Computed values

When alpha-MgPd3 in I4/mmm is calculated with DFT-r2SCAN, the ωp is 4.02 eV, the rms band velocity at the Fermi level is 3.02 ×10⁵ m/s, the ρλ is 12.8 ×10⁻¹⁶ Ω m², the lowest free-carrier plasma energy is 2.98 eV, the ωp,max is 4.45 eV and the product of resistivity and electron mean free path along the most favourable axis is 11.0 ×10⁻¹⁶ Ω m².
When C13H8BrClFNO in P-1 is calculated with r2SCAN+rVV10, the energy separation between the two highest valence bands is 0.00 eV.
We ran DFT-r2SCAN on Nb3B4 in Immm and found that its elastic stiffness C11 is 570 GPa, its elastic stiffness C12 is 166 GPa, its elastic stiffness C13 is 131 GPa, its elastic stiffness C22 is 492 GPa, its elastic stiffness C23 is 168 GPa and its elastic stiffness C33 is 564 GPa.
When LiCu2UCl8 in P-1 is calculated with r2SCAN+U, the mh* at 19° from [11−1] is 1.8 m0 and the mh* at 4° from [1−11] is 5.2 m0.
When NbPd2Cu in I4/mmm is calculated with DFT-r2SCAN, the lightness (L*) is 79, the CIE a* is 0.00, the colour coordinate b* is 1 and the C* is 1.
When chalcopyrite BeGeP2 is calculated with DFT-r2SCAN, the compression modulus is 91 GPa.
When KAgPuCl5 in C2/c is calculated with r2SCAN+U, the μ0M is 0.23 T.
We ran r2SCAN+rVV10 on C10H4F2I2N2 in C2/c and found that its V/N is 14.2 Å^3/atom.
When TlPb2InBr6 in R3 is calculated with r2SCAN shifted to the HSE06 gap with spin–orbit coupling, the refractive index at 589 nm (E ⊥ c) is 2.45 and the refractive index along the c axis at 589 nm is 2.34.
We ran DFT-r2SCAN on CePd2Si in Pnma and found that its Ce 5d orbital occupancy per atom is 2.1, its band center ε_5d − EF of occupied Ce states is -2.90 eV, its Ce 4f orbital occupancy per atom is 1.2, its band center ε_4f − EF of occupied Ce states is -0.37 eV, its Pd 4d orbital occupancy per atom is 9.2 and its band center ε_4d − EF of occupied Pd states is -3.66 eV.
We ran DFT-r2SCAN on La2Au6Zn in P-3m1 and found that its lightness (L*) is 83, its CIE a* is -2, its colour coordinate b* is 9 and its C* is 9.
We ran DFT-r2SCAN on CuMn3Cr8Se16 in R3m and found that its average net Bader charge per Cu atom is 0.50 e, its average net Bader charge per Mn atom is 1.15 e, its average net Bader charge per Cr atom is 1.27 e and its average net Bader charge per Se atom is -0.88 e.